| Crystal | System | Theory | Remark | Result |
|---|---|---|---|---|
| anatase TiO2 with 1 Ca for Ti and 1 O vacancy in 12 formula units | lowest arrangement found, stress-free, space group Cm, the ideal anatase cell's axes a ≤ b, single domain at 0 K and fixed strain | DFT-PBEsol | the same calculation in r2SCAN+rVV10 missed its lab check | permittivity between fields of ±1 MV/cm (along b) 59.9; polarization induced by 1 MV/cm (along b) 5.22 μC/cm²; energy density stored at 1 MV/cm (along b) 2.56 J/cm³ |
| rutile TiO2 with 1 Ti replaced by Sr and 1 oxygen vacancy in a supercell of 8 formula units | lowest-energy ordering found, stress-free Cm structure, ideal rutile setting with a ≤ b, clamped single-domain response at 0 K | DFT (LDA) | the same calculation in r2SCAN+rVV10 missed its lab check; the cell is polar, so this may be a frozen ferroelectric's response; its symmetry isn't settled; undoped rutile TiO2 comes out much too soft | permittivity between fields of ±1 MV/cm (along b) 30.4; polarization induced by 1 MV/cm (along b, in the stiffer sense) 2.50 μC/cm²; energy density stored at 1 MV/cm (along b, in the stiffer sense) 1.03 J/cm³; polarization induced by 1 MV/cm (along b, in the softer sense) 2.71 μC/cm²; energy density stored at 1 MV/cm (along b, in the softer sense) 1.11 J/cm³ |
| SrHfO3 with the perovskite structure | (001) film, biaxial ε∥ = +1%, SG Pnma, pc axes a ≤ b, monodomain, 0 K, const. strain | DFT (LDA) | not checked against measurements | permittivity between fields of ±1 MV/cm (normal to the film) 27.6; polarization induced by 1 MV/cm (normal to the film) 2.35 μC/cm²; energy density stored at 1 MV/cm (normal to the film) 1.18 J/cm³ |
| 8-formula-unit perovskite SrTiO3 cell containing 1 La and 1 Li in place of Sr atoms | lowest arrangement found, stress-free, space group Amm2, pseudocubic axes a ≤ b ≤ c, single domain at 0 K and fixed strain | r2SCAN+rVV10 with PBEsol's Born charges and ε∞ | this method missed its lab check; the cell is polar, so this may be a frozen ferroelectric's response; omits the quantum motion that keeps real SrTiO3 non-polar | permittivity between fields of ±1 MV/cm (along a) 124; polarization induced by 1 MV/cm (along a) 10.93 μC/cm²; energy density stored at 1 MV/cm (along a) 5.04 J/cm³ |
| rutile TiO2 with 2 Ti replaced by Ga and 1 oxygen vacancy in a supercell of 12 formula units | lowest arrangement found, stress-free, space group Pmm2, the ideal rutile cell's axes a ≤ b, single domain at 0 K and fixed strain | DFT (LDA) | the same calculation in r2SCAN+rVV10 missed its lab check; the cell is polar, so this may be a frozen ferroelectric's response; undoped rutile TiO2 comes out much too soft | permittivity between fields of ±1 MV/cm (along c) 215; polarization induced by 1 MV/cm (along c) 18.94 μC/cm²; energy density stored at 1 MV/cm (along c) 7.47 J/cm³ |
| Ruddlesden-Popper form of Sr2TiO4 | (001)-oriented film under +0.5% biaxial strain, space group I4/mmm, axes of the ideal Ruddlesden-Popper cell with a ≤ b, single domain, 0 K, constant strain | DFT-PBEsol | the same calculation in r2SCAN+rVV10 missed its lab check | permittivity between fields of ±1 MV/cm (normal to the film) 19.3; polarization induced by 1 MV/cm (normal to the film) 1.62 μC/cm²; energy density stored at 1 MV/cm (normal to the film) 0.81 J/cm³ |
| Dy/Ta co-substituted anatase TiO2 with 1 Dy and 1 Ta on the Ti sublattice per 8 f.u. | stress-free P1 cell, most stable atomic arrangement found, axes from the ideal anatase lattice (a ≤ b), evaluated for a single domain at 0 K with strain clamped | r2SCAN+rVV10 with PBEsol's Born charges and ε∞ | this method missed its lab check; functionals disagree on whether it's polar; seems to include a switch that may be irreversible; the cell is polar, so this may be a frozen ferroelectric's response | permittivity between fields of ±1 MV/cm (along b) 97.3; polarization induced by 1 MV/cm (along b, in the stiffer sense) 4.64 μC/cm²; energy density stored at 1 MV/cm (along b, in the stiffer sense) 2.22 J/cm³; polarization induced by 1 MV/cm (along b, in the softer sense) 12.41 μC/cm²; energy density stored at 1 MV/cm (along b, in the softer sense) 2.27 J/cm³ |
| rutile-structured TiO2 with La-for-Ti and Cl-for-O substitutions (1 and 1, respectively, per 8-f.u. supercell) | most stable configuration found, fully relaxed cell, orthorhombic Imm2, parent rutile axes with a ≤ b, monodomain, constant strain, T = 0 K | DFT (LDA) | the same calculation in r2SCAN+rVV10 missed its lab check; the cell is polar, so this may be a frozen ferroelectric's response; undoped rutile TiO2 comes out much too soft | permittivity between fields of ±1 MV/cm (along b) 50.3; polarization induced by 1 MV/cm (along b) 4.37 μC/cm²; energy density stored at 1 MV/cm (along b) 2.13 J/cm³ |
| rutile-structured TiO2 with Y-for-Ti and Cl-for-O substitutions (2 and 2, respectively, per 8-f.u. supercell) | lowest arrangement found, stress-free, space group Imma, the ideal rutile cell's axes a ≤ b, single domain at 0 K and fixed strain | r2SCAN+rVV10 with PBEsol's Born charges and ε∞ | this method missed its lab check; undoped rutile TiO2 comes out much too soft | permittivity between fields of ±1 MV/cm (along b) 68.2; polarization induced by 1 MV/cm (along b) 5.95 μC/cm²; energy density stored at 1 MV/cm (along b) 2.90 J/cm³ |
| perovskite PbTiO3 | (001) film at +2% biaxial strain, space group Amm2, pseudocubic axes a ≤ b, single domain at 0 K and fixed strain | DFT-PBEsol | the same calculation in r2SCAN+rVV10 missed its lab check; the cell is polar, so this may be a frozen ferroelectric's response | permittivity between fields of ±1 MV/cm (normal to the film) 119; polarization induced by 1 MV/cm (normal to the film) 10.48 μC/cm²; energy density stored at 1 MV/cm (normal to the film) 5.18 J/cm³ |
| rutile TiO2 with 2 Ti replaced by Y and 1 oxygen vacancy in a supercell of 8 formula units | SnO2-clamped (101) epitaxial film, most stable arrangement identified, space group P1, ideal rutile axis convention, fixed-strain monodomain values at 0 K | r2SCAN+rVV10 with PBEsol's Born charges and ε∞ | this method missed its lab check; undoped rutile TiO2 comes out much too soft | permittivity between fields of ±1 MV/cm (normal to the film) 39.5; polarization induced by 1 MV/cm (normal to the film, in the stiffer sense) 3.39 μC/cm²; energy density stored at 1 MV/cm (normal to the film, in the stiffer sense) 1.68 J/cm³ |
| 8-formula-unit perovskite SrTiO3 cell containing 1 Al in place of Ti and 1 H on interstitial sites | most stable configuration found, fully relaxed, P1 symmetry, pseudocubic a ≤ b ≤ c, clamped single-domain values at 0 K | DFT-PBEsol | the same calculation in r2SCAN+rVV10 missed its lab check; the cell is polar, so this may be a frozen ferroelectric's response; omits the quantum motion that keeps real SrTiO3 non-polar | permittivity between fields of ±1 MV/cm (along c) 171; polarization induced by 1 MV/cm (along c, in the stiffer sense) 13.31 μC/cm²; energy density stored at 1 MV/cm (along c, in the stiffer sense) 4.84 J/cm³; polarization induced by 1 MV/cm (along c, in the softer sense) 16.88 μC/cm²; energy density stored at 1 MV/cm (along c, in the softer sense) 5.14 J/cm³ |
| perovskite LaLuO3 | (001) film at -2% biaxial strain, space group P21/m, pseudocubic axes a ≤ b, single domain at 0 K and fixed strain | DFT-PBEsol | not checked against measurements | permittivity between fields of ±1 MV/cm (normal to the film) 33.1; polarization induced by 1 MV/cm (normal to the film) 2.84 μC/cm²; energy density stored at 1 MV/cm (normal to the film) 1.43 J/cm³ |
| Al-substituted rutile TiO2 (16-f.u. supercell, 4 Al_Ti, 2 oxygen vacancies) | lowest arrangement found, stress-free, space group C2/m, the ideal rutile cell's axes a ≤ b, single domain at 0 K and fixed strain | r2SCAN+rVV10 with PBEsol's Born charges and ε∞ | this method missed its lab check; undoped rutile TiO2 comes out much too soft | permittivity between fields of ±1 MV/cm (along c) 45.5; polarization induced by 1 MV/cm (along c) 3.94 μC/cm²; energy density stored at 1 MV/cm (along c) 1.96 J/cm³ |
| TiO2:Sc,H (rutile, 1 Sc_Ti + 1 H_i in 16 f.u.) | minimum-energy configuration among those tried, relaxed to σ = 0, SG P1, ideal rutile axes a ≤ b, one domain, 0 K, constant strain | DFT (LDA) | the same calculation in r2SCAN+rVV10 missed its lab check; the rutile cell can't hold a distortion that may lower it; functionals disagree on how polar it is; the cell is polar, so this may be a frozen ferroelectric's response; undoped rutile TiO2 comes out much too soft | permittivity between fields of ±1 MV/cm (along c) 211; polarization induced by 1 MV/cm (along c, in the stiffer sense) 16.51 μC/cm²; energy density stored at 1 MV/cm (along c, in the stiffer sense) 7.52 J/cm³; polarization induced by 1 MV/cm (along c, in the softer sense) 20.72 μC/cm²; energy density stored at 1 MV/cm (along c, in the softer sense) 9.49 J/cm³ |
| TiO2:Al,H (rutile, 1 Al_Ti + 1 H_i in 8 f.u.) | (110) film, 0% biaxial misfit strain, most stable of the configurations tested, P1 phase, ideal rutile frame with a ≤ b, mechanically clamped single domain at 0 K | r2SCAN+rVV10 with PBEsol's Born charges and ε∞ | this method missed its lab check; seems to include a switch that may be irreversible; the cell is polar, so this may be a frozen ferroelectric's response; undoped rutile TiO2 comes out much too soft | permittivity between fields of ±1 MV/cm (normal to the film) 137; polarization induced by 1 MV/cm (normal to the film, in the stiffer sense) 6.59 μC/cm²; energy density stored at 1 MV/cm (normal to the film, in the stiffer sense) 3.11 J/cm³ |
| Ti-substituted BaTiO3 perovskite (1 Ti replacing Ba, 1 Ba vacancy, 8-f.u. cell) | minimum-energy configuration among those sampled, fully optimized, Pm symmetry, a ≤ b ≤ c in pseudocubic notation, monodomain, clamped-cell response at 0 K | DFT-PBEsol | the same calculation in r2SCAN+rVV10 missed its lab check; the cell is polar, so this may be a frozen ferroelectric's response | permittivity between fields of ±1 MV/cm (along a) 58.0; polarization induced by 1 MV/cm (along a) 5.05 μC/cm²; energy density stored at 1 MV/cm (along a) 2.18 J/cm³ |
| Zr-substituted rutile TiO2 (1 Zr_Ti per 8-f.u. cell) | (101) epi layer, fully strained to SnO2, sp. gr. P1, ideal rutile a, b, c axes, single domain at 0 K, fixed-strain boundary conditions | r2SCAN+rVV10 with PBEsol's Born charges and ε∞ | this method missed its lab check; for one orientation of the dopants; the cell is polar, so this may be a frozen ferroelectric's response; undoped rutile TiO2 comes out much too soft | permittivity between fields of ±1 MV/cm (normal to the film) 142; polarization induced by 1 MV/cm (normal to the film, in the stiffer sense) 12.40 μC/cm²; energy density stored at 1 MV/cm (normal to the film, in the stiffer sense) 6.10 J/cm³ |
| rutile TiO2 with 2 Ti replaced by Ga and 1 oxygen vacancy in a supercell of 8 formula units | most energetically favorable configuration examined, (110) film with 0% biaxial misfit strain, symmetry Cm, ideal rutile parent-cell axes a ≤ b, constant-strain monodomain response at 0 K | DFT (LDA) | the same calculation in r2SCAN+rVV10 missed its lab check; functionals disagree on whether it's polar; for one orientation of the dopants; undoped rutile TiO2 comes out much too soft | permittivity between fields of ±1 MV/cm (normal to the film) 79.3; polarization induced by 1 MV/cm (normal to the film, in the stiffer sense) 6.03 μC/cm²; energy density stored at 1 MV/cm (normal to the film, in the stiffer sense) 2.85 J/cm³ |
| perovskite SrTiO3 with 4 Ba for Sr in 8 formula units | one quasi-random cell, (110) film at +2% biaxial strain, space group Cc, pseudocubic axes a ≤ b, single domain at 0 K and fixed strain | r2SCAN+rVV10 with PBEsol's Born charges and ε∞ | this method missed its lab check; for one orientation of the dopants; the cell is polar, so this may be a frozen ferroelectric's response; omits the quantum motion that keeps real SrTiO3 non-polar | permittivity between fields of ±1 MV/cm (normal to the film) 80.1; polarization induced by 1 MV/cm (normal to the film) 7.00 μC/cm²; energy density stored at 1 MV/cm (normal to the film) 3.72 J/cm³ |
| perovskite SrTiO3 with 1 Zr for Ti in 4 formula units | (001) film at -3% biaxial strain, space group P4, pseudocubic axes a ≤ b, single domain at 0 K and fixed strain | r2SCAN+rVV10 with PBEsol's Born charges and ε∞ | this method missed its lab check; for one orientation of the dopants; the cell is polar, so this may be a frozen ferroelectric's response; omits the quantum motion that keeps real SrTiO3 non-polar | permittivity between fields of ±1 MV/cm (normal to the film) 40.8; polarization induced by 1 MV/cm (normal to the film, in the stiffer sense) 3.38 μC/cm²; energy density stored at 1 MV/cm (normal to the film, in the stiffer sense) 1.66 J/cm³ |
| TiO2/SnO2 superlattice (rutile phase, (001) stacking) | repeated bilayer of 2 and 2 cation planes, free of stress, P-421m structure, ideal rutile basis ordered so that a ≤ b, constant-strain monodomain values at 0 K | DFT-PBEsol | the same calculation in r2SCAN+rVV10 missed its lab check; undoped rutile TiO2 comes out much too soft | permittivity between fields of ±1 MV/cm (normal to the layers) 26.3; polarization induced by 1 MV/cm (normal to the layers) 2.24 μC/cm²; energy density stored at 1 MV/cm (normal to the layers) 1.12 J/cm³ |
| anatase TiO2 with 2 Ti replaced by Te in a supercell of 8 formula units | one special quasirandom structure, unstressed, P-1, a ≤ b in the ideal anatase setting, single-domain constant-strain response at 0 K | DFT-PBEsol | the same calculation in r2SCAN+rVV10 missed its lab check | permittivity between fields of ±1 MV/cm (along c) 49.2; polarization induced by 1 MV/cm (along c) 4.27 μC/cm²; energy density stored at 1 MV/cm (along c) 2.11 J/cm³ |
| rutile-structured TiO2 with Ca-for-Ti and F-for-O substitutions (1 and 2, respectively, per 16-f.u. supercell) | minimum-energy configuration among those tried, relaxed to σ = 0, SG P1, ideal rutile axes a ≤ b, one domain, 0 K, constant strain | DFT (LDA) | the same calculation in r2SCAN+rVV10 missed its lab check; the rutile cell can't hold a distortion that may lower it; the cell is polar, so this may be a frozen ferroelectric's response; undoped rutile TiO2 comes out much too soft | permittivity between fields of ±1 MV/cm (along c) 235; polarization induced by 1 MV/cm (along c, in the stiffer sense) 20.19 μC/cm²; energy density stored at 1 MV/cm (along c, in the stiffer sense) 8.25 J/cm³; polarization induced by 1 MV/cm (along c, in the softer sense) 21.25 μC/cm²; energy density stored at 1 MV/cm (along c, in the softer sense) 8.64 J/cm³ |
| (Sb, N) co-doped anatase TiO2 (2 Sb_Ti + 2 N_O in 8 f.u.) | lowest arrangement found, stress-free, space group Pmm2, the ideal anatase cell's axes a ≤ b, single domain at 0 K and fixed strain | DFT (LDA) | the same calculation in r2SCAN+rVV10 missed its lab check; functionals disagree on whether it's polar; the cell is polar, so this may be a frozen ferroelectric's response | permittivity between fields of ±1 MV/cm (along b) 60.0; polarization induced by 1 MV/cm (along b) 5.22 μC/cm²; energy density stored at 1 MV/cm (along b) 2.41 J/cm³ |
| rutile-structured TiO2 with Sc-for-Ti and F-for-O substitutions (1 and 1, respectively, per 8-f.u. supercell) | most stable configuration found, fully relaxed cell, orthorhombic Imm2, parent rutile axes with a ≤ b, monodomain, constant strain, T = 0 K | r2SCAN+rVV10 with PBEsol's Born charges and ε∞ | this method missed its lab check; undoped rutile TiO2 comes out much too soft | permittivity between fields of ±1 MV/cm (along b) 104; polarization induced by 1 MV/cm (along b, in the stiffer sense) 9.01 μC/cm²; energy density stored at 1 MV/cm (along b, in the stiffer sense) 4.43 J/cm³; polarization induced by 1 MV/cm (along b, in the softer sense) 9.26 μC/cm²; energy density stored at 1 MV/cm (along b, in the softer sense) 4.64 J/cm³ |
| 4-formula-unit perovskite SrTiO3 cell containing 1 La and 1 Na in place of Sr atoms | most stable configuration found, fully relaxed, P1 symmetry, pseudocubic a ≤ b ≤ c, clamped single-domain values at 0 K | r2SCAN+rVV10 with PBEsol's Born charges and ε∞ | this method missed its lab check; functionals disagree on how polar it is; the soft mode is very sensitive to the pseudopotentials; the cell is polar, so this may be a frozen ferroelectric's response; its symmetry isn't settled; omits the quantum motion that keeps real SrTiO3 non-polar | permittivity between fields of ±1 MV/cm (along b) 212; polarization induced by 1 MV/cm (along b, in the stiffer sense) 17.02 μC/cm²; energy density stored at 1 MV/cm (along b, in the stiffer sense) 5.38 J/cm³; polarization induced by 1 MV/cm (along b, in the softer sense) 20.29 μC/cm²; energy density stored at 1 MV/cm (along b, in the softer sense) 5.90 J/cm³ |
| rock-salt MgO with 4 Be for Mg in 16 formula units | one quasi-random cell, (001) film clamped to the lattice of TiN, space group P1, pseudocubic axes a ≤ b, single domain at 0 K and fixed strain | DFT (LDA) | not checked against measurements; r2SCAN+rVV10 misses the rise in permittivity seen in real (Be,Mg)O films | permittivity between fields of ±1 MV/cm (normal to the film) 9.25; polarization induced by 1 MV/cm (normal to the film, in the stiffer sense) 0.73 μC/cm²; energy density stored at 1 MV/cm (normal to the film, in the stiffer sense) 0.36 J/cm³ |
| anatase TiO2 with 1 Ga for Ti and 1 Sb for Ti in 8 formula units | lowest arrangement found, stress-free, space group P-42m, the ideal anatase cell's axes a ≤ b, single domain at 0 K and fixed strain | DFT (LDA) | the same calculation in r2SCAN+rVV10 missed its lab check | permittivity between fields of ±1 MV/cm (along b) 36.8; polarization induced by 1 MV/cm (along b) 3.17 μC/cm²; energy density stored at 1 MV/cm (along b) 1.58 J/cm³ |
| anatase TiO2 co-doped with 1 Y substituting for Ti and 1 interstitial H per 16 formula units | lowest arrangement found, stress-free, space group Pm, the ideal anatase cell's axes a ≤ b, single domain at 0 K and fixed strain | r2SCAN+rVV10 with PBEsol's Born charges and ε∞ | this method missed its lab check | permittivity between fields of ±1 MV/cm (along a) 53.7; polarization induced by 1 MV/cm (along a) 4.67 μC/cm²; energy density stored at 1 MV/cm (along a) 2.32 J/cm³ |
| r-TiO2 (rutile phase) | (111) thin film under 50% of the strain needed to match the IrO2 lattice, space group C2/m, parent rutile axes a ≤ b, single-domain state at 0 K, strain held fixed | DFT-PBEsol | the same calculation in r2SCAN+rVV10 missed its lab check; undoped rutile TiO2 comes out much too soft | permittivity between fields of ±1 MV/cm (normal to the film) 363; polarization induced by 1 MV/cm (normal to the film) 32.01 μC/cm²; energy density stored at 1 MV/cm (normal to the film) 16.11 J/cm³ |
| perovskite superlattice with SrTiO3 and BaTiO3 layered parallel to the (111) plane | 3 and 1 cation planes in turn, stress-free, space group P1, pseudocubic axes a ≤ b ≤ c, single domain at 0 K and fixed strain | DFT (LDA) | the same calculation in r2SCAN+rVV10 missed its lab check; seems to include a switch that may be irreversible; the cell is polar, so this may be a frozen ferroelectric's response; omits the quantum motion that keeps real SrTiO3 non-polar | permittivity between fields of ±1 MV/cm (normal to the layers) 303; polarization induced by 1 MV/cm (normal to the layers, in the stiffer sense) 21.17 μC/cm²; energy density stored at 1 MV/cm (normal to the layers, in the stiffer sense) 5.39 J/cm³; polarization induced by 1 MV/cm (normal to the layers, in the softer sense) 32.29 μC/cm²; energy density stored at 1 MV/cm (normal to the layers, in the softer sense) 5.35 J/cm³ |